With r²SCAN molecular dynamics, we obtain for a recoil event initiated on the nitrogen sublattice of hexagonal AlN (space group No. 186) (wurtzite-type, 192-atom supercell at 0 K, recoil atom 4-fold coordinated by Al, moving toward one bonding partner ~3° off their bond axis, 3° from head-on with a bonding partner, polar angle 71° from c, Al atom 1.9 Å along the launch line and 0.1 Å off it) (remark: not checked against measurements; from the kinematics of one head-on collision with a free atom) a minimum incident H ion energy to transfer the threshold displacement energy (any surviving defect) of 149 eV, a minimum incident He ion energy to transfer the threshold displacement energy (any surviving defect) of 54.1 eV, a minimum incident B ion energy to transfer the threshold displacement energy (any surviving defect) of 38.0 eV, a minimum incident F ion energy to transfer the threshold displacement energy (any surviving defect) of 38.3 eV, a minimum incident Ar ion energy to transfer the threshold displacement energy (any surviving defect) of 48.6 eV and a minimum incident As ion energy to transfer the threshold displacement energy (any surviving defect) of 70.5 eV.
With r²SCAN molecular dynamics, we obtain for a recoil event initiated on the silicon sublattice of Si3N4 (β-Si3N4 crystal structure, CN = 4 (N), 182-atom box at 0 K, [0.23 0.03 -0.26 1] recoil, 60° from a direct hit on a bonded neighbour, N atom 3.4 Å downrange at a lateral offset of 1.2 Å) (remark: not checked against measurements; from the kinematics of one head-on collision with a free atom) a minimum incident H ion energy to transfer the threshold displacement energy (any surviving defect) of 256 eV, a minimum incident He ion energy to transfer the threshold displacement energy (any surviving defect) of 78.3 eV, a minimum incident B ion energy to transfer the threshold displacement energy (any surviving defect) of 42.6 eV, a minimum incident F ion energy to transfer the threshold displacement energy (any surviving defect) of 35.5 eV, a minimum incident Ar ion energy to transfer the threshold displacement energy (any surviving defect) of 35.3 eV and a minimum incident As ion energy to transfer the threshold displacement energy (any surviving defect) of 43.1 eV.
With r²SCAN molecular dynamics, we obtain for a recoil event initiated on the silicon sublattice of cubic Si (space group No. 227) (PKA coordinated by 4 Si, 144-atom supercell, 0 K, recoil direction [-0.17 -0.23 1], 39° from the direction to a bonded neighbor, impact parameter 1.5 Å with the Si atom 1.8 Å ahead) (remark: not checked against measurements; may be too low, as the damage wasn't relaxed; from the kinematics of one head-on collision with a free atom) a minimum incident H ion energy to transfer the threshold displacement energy (any surviving defect) of 147 eV, a minimum incident He ion energy to transfer the threshold displacement energy (any surviving defect) of 45.1 eV, a minimum incident B ion energy to transfer the threshold displacement energy (any surviving defect) of 24.5 eV, a minimum incident F ion energy to transfer the threshold displacement energy (any surviving defect) of 20.5 eV, a minimum incident Ar ion energy to transfer the threshold displacement energy (any surviving defect) of 20.3 eV and a minimum incident As ion energy to transfer the threshold displacement energy (any surviving defect) of 24.8 eV.